Simulation summary

## Pb4SnS3Te2 (I4mm), +1% uniaxial strain along [110]
DFT-LDA results
mean atomic volume: 28.1 A^3/atom

## InScPI (P4mm), pressure: 3 GPa
optB88-vdW results
mean atomic volume: 24.6 A^3/atom

## GaAl2P3 (P3m1), -1.5% (11-20) biaxial strain
DFT (PBEsol) results
mean atomic volume: 19.9 A^3/atom

## HfCrN2 (P-6m2)
RPBE results
mean atomic volume: 10.6 A^3/atom